Calculated properties

formula; symmetry; system; method; remark; result
beta-silicon nitride; P6_3/m; silver at an interstitial site, charge -1; DFT-r2SCAN; such values missed their lab check; "ΔEB(N 1s) w.r.t. perfect bulk (initial-state approx., 1 atom, 4.3 Å from defect center) -0.72 eV; initial-state N 1s core-level binding-energy shift relative to the perfect crystal, averaged over 2 atoms 4.7 Å from the defect center -0.48 eV; ΔEB(N 1s) w.r.t. perfect bulk (initial-state approx., 1 atom, 5.3 Å from defect center) -0.50 eV"
wurtzite AlN; P63mc; S on N's site next to interstitial N, charge 0; DFT-r2SCAN; such values missed their lab check; "ΔEB(N 1s) w.r.t. perfect bulk (initial-state approx., 1 atom, 1.7 Å from defect center) -0.13 eV; ΔEB(N 1s) w.r.t. perfect bulk (initial-state approx., 1 atom, 2.6 Å from defect center) 0.05 eV; initial-state N 1s core-level binding-energy shift relative to the perfect crystal, averaged over 2 atoms 2.9 Å from the defect center -0.08 eV; initial-state N 1s core-level binding-energy shift relative to the perfect crystal, averaged over 2 atoms 3.0 Å from the defect center -0.12 eV; initial-state N 1s core-level binding-energy shift relative to the perfect crystal, averaged over 2 atoms 3.2 Å from the defect center 0.17 eV; ΔEB(N 1s) w.r.t. perfect bulk (initial-state approx., 1 atom, 3.3 Å from defect center) 0.09 eV"
gallium nitride; -; vacancy–silicon complex (v_{Ga}–Si_{Ga}), charge -2; DFT-r2SCAN; such values missed their lab check; "ΔEB(N 1s) w.r.t. perfect bulk (initial-state approx., 1 atom, 1.2 Å from defect center) -1.79 eV; initial-state N 1s core-level binding-energy shift relative to the perfect crystal, averaged over 2 atoms 2.4 Å from the defect center -0.29 eV; initial-state N 1s BE shift vs. pristine bulk (one atom at 2.7 Å from the defect center, lower-valued of 2 distinct environments there) -2.25 eV; initial-state N 1s core-level shift (CLS, binding-energy scale) from pristine bulk for one atom in the shell 2.7 Å from the defect center, higher in value of the shell's 2 site classes -2.18 eV; ΔEB(N 1s) w.r.t. perfect bulk (initial-state approx., 1 atom, 3.3 Å from defect center) -0.28 eV; ΔEB(N 1s) w.r.t. perfect bulk (initial-state approx., 1 atom, 3.5 Å from defect center) -2.24 eV"
disilicon dinitride oxide; Cmc2_1; hydrogen–carbon complex (H_{i}–C_{N}), charge 0; DFT-r2SCAN; such values missed their lab check; "initial-state N 1s core-level shift (CLS, binding-energy scale) from pristine bulk for one atom in the shell 3.1 Å from the defect center, higher in value of the shell's 2 site classes 0.20 eV; initial-state N 1s BE shift vs. pristine bulk (one atom at 3.3 Å from the defect center, lower-valued of 2 distinct environments there) -0.01 eV; initial-state N 1s core-level shift (CLS, binding-energy scale) from pristine bulk for one atom in the shell 3.3 Å from the defect center, higher in value of the shell's 2 site classes 0.08 eV; ΔEB(O 1s) w.r.t. perfect bulk (initial-state approx., 1 atom, 3.3 Å from defect center) 0.13 eV"